crystal & symmetry & system & method & substitution energy E$_{sub}$ [eV] \\
\hline
MgIn$_{8}$ & No. 139 & Mg-site Zn (Zn$_\text{Mg}$), 1 in 4 & DFT-PBEsol & 0.60 \\